First-principles data

1. Ni3CoSiGe in P3m1, No. 156: LDA density of electronic states g(E) within roughly 0.2 eV on either side of the Fermi level 0.571 states/eV per atom
2. Na2SiN2 in C2/m, No. 12: HSE06 (remark: doubtful) atomic volume 15.7 Å³/atom
3. CoCaS2O8 in C2/m, No. 12, spins parallel: HSE06 max. atomic spin moment ms 2.752 μB
4. Pt8Ir4AlTaTi2 in Fmm2, No. 42: MACE-MPA-0 (machine-learned potential) minimum optical phonon frequency ω_min at the Γ point (imaginary modes negative) 68.76 1/cm
5. AlZnSbSe in R3m, No. 160: WC (remark: without LO-TO splitting) highest-frequency Γ mode without LO–TO splitting 345 1/cm
6. Co2FeSi in P4/mmm, No. 123: SevenNet-0 (machine-learned potential) (remark: doubtful: it relaxed to a cell whose proportions differ from the given one's by over 8%) bulk modulus B 199 GPa
7. Lu6Se5 in C2/m, No. 12, +0.8% biaxial strain in the (001) plane: r2SCAN density of electronic states g(E) within roughly 0.4 eV on either side of the Fermi level 0.530 states/eV per atom, elastic strain energy 0.991 meV atom⁻¹, mean in-plane stress (negative in compression) 0.918 GPa
8. YLiGa in C2/m: SevenNet-0 (machine-learned potential) (remark: doubtful: it relaxed to a cell whose proportions differ from the given one's by over 8%) minimum optical phonon frequency ω_min at the Γ point (imaginary modes negative) 72.35 1/cm
9. Co2UGe2 in I4/mmm, No. 139, +0.8% biaxial strain in the (001) plane: SevenNet-l3i5 (machine-learned potential) minimum optical phonon frequency ω_min at the Γ point (imaginary modes negative) 54.60 1/cm
10. BiN9 in R-3: LDA electron band mass 2.83 mₑ
11. Ni3FeB4 in Pmm2, No. 25: LDA magnetization M 0.10 μ_B/atom
12. GeSb2S4 in R-3m, No. 166: r2SCAN+rVV10 theoretical bandgap energy 0.00 eV
13. Ni2La3S6 in I4/mmm, No. 139, +1.2% biaxial strain in the (001) plane: HSE06 atomic volume 22.4 Å³/atom
14. Pb3GeSe4 in R-3m, No. 166: PET-MAD-S 1.6 (machine-learned potential) (remark: doubtful: it includes the strain energy of another functional's geometry) formation enthalpy -0.39 eV per atom
15. Ba2CuAs2 in Cmc21: r2SCAN density of electronic states g(E) within roughly 0.2 eV on either side of the Fermi level 0.612 states/eV per atom
16. Ir2P3N in P2_1, No. 4: PBEsol theoretical Eg^dir 0.699 eV
17. Fe3W2As in P6_3/mmc, No. 194, on the lattice of W2Fe3P: GAM magnetization M 1.10 μ_B/atom
18. ordered Mg0.5Zn0.5Te in P3m1, No. 156: HSE06 atomic volume 31.3 Å³/atom
19. Al5Ni4Co in P3m1, No. 156: MACE-MPA-0 (machine-learned potential) atomic volume 12.8 Å³/atom
20. Ga4Zr3 in Immm, No. 71: r2SCAN atomic volume 18.6 Å³/atom
21. Ni4FeMn3 in P4/mmm, No. 123: PBEsol ρ_calc 8.161 g/cm³, avg. NN distance rNN 2.482 Å, unit-cell parameter a 2.693 Å, lattice constant c 12.78 Å, average first-shell bond length around the Ni site 2.586 Å
22. Cu3Rh5 in Cmmm, No. 65: HSE06 formation enthalpy 0.11 eV per atom
23. Ni2PdRuB2 in Fmm2, No. 42, -1.6% biaxial strain in the (010) plane: r2SCAN unit-cell parameter a 4.419 Å, lattice constant b 7.447 Å, lattice constant c 7.238 Å, ρ_calc 9.662 g/cm³, avg. NN distance rNN 2.191 Å, shortest Pd nearest-neighbour distance 2.268 Å
24. InAl3N2P2 in P3m1, on the lattice of GaAl3N2P2: HSE12s theoretical bandgap energy 0.49 eV
25. MoK3S4 in I-43m, No. 217: MACE-MPA-0 (machine-learned potential) minimum optical phonon frequency ω_min at the Γ point (imaginary modes negative) 41.69 1/cm
26. NiY5Se4 in I4/m, No. 87: r2SCAN unit-cell parameter a 9.075 Å, lattice constant c 5.793 Å, ρ_calc 5.702 g/cm³, avg. NN distance rNN 2.766 Å, shortest Y nearest-neighbour distance 2.658 Å, distance from Y to its farthest first-shell neighbor 2.998 Å
27. NiPtZr3Hf3 in R3, No. 146: PET-OMat-S (machine-learned potential) second-order elastic constant C44 47.40 GPa, νH 0.399, longitudinal sound velocity vl (polycrystalline) 3.683 km s⁻¹, polycrystalline transverse sound velocity 1.512 km s⁻¹, θD from elastic constants 188.7 K
28. SnMnMg in P4/nmm, No. 129, spins alternating (100) planes: PBEsol atomic volume 19.4 Å³/atom
29. Ni3Fe2V in P4/mmm, No. 123, +0.8% biaxial strain in the (001) plane: PBEsol strain component in the direction normal to (001) -0.738 %
30. Zn4TaSc in P6_3mc, No. 186: LDA density of electronic states g(E) within roughly 0.4 eV on either side of the Fermi level 0.979 states/eV per atom
31. V2Ti2C3 in R3m, No. 160, -2% biaxial strain in the (0001) plane: GFN1-xTB (tight binding) elastic strain energy 6.849 meV atom⁻¹, mean in-plane stress (negative in compression) -6.838 GPa
32. ordered Ba0.5Sr0.5Co2P4 in P4/mmm, No. 123, at 6 GPa: r2SCAN theoretical bandgap energy 0.00 eV